DFT results

formula	case	theory	remark	lower limit of log10 of the uptake rate on TiN(100) over that on Si$_{3}$N$_{4}$ at 150 °C	lower limit of log10 of the uptake rate on TiN(100) over that on Si$_{3}$N$_{4}$ at 250 °C	upper bound of the log10 uptake-rate ratio of TiN(100) to Si$_{3}$N$_{4}$ at 150 °C	upper bound of the log10 uptake-rate ratio of TiN(100) to Si$_{3}$N$_{4}$ at 250 °C
bare TiN(100) substrate compared with an amorphous Si$_{3}$N$_{4}$ substrate exposing 4.3 NH$_{2}$ and 4.3 NH sites per nm²	initial uptake of tricarbonyl(trimethylenemethane)ruthenium after the inhibitor 3-hexyne (100 Pa; a layer with a one-molecule gap in each cell wherever it stays), precursor partial pressure 10 Pa	transition-state theory on rev-vdW-DF2//r2SCAN+rVV10 (no better than guessing on published processes)	this method missed its lab check on sticking probabilities; first steps on ideal surfaces, not a film's selectivity; one patch of a glass that a learned potential made; the limits are for a further step that takes 1 s or no time; the slab has a lower form; this approach missed its lab check on selectivity	3.8	0.6	13.7	12.0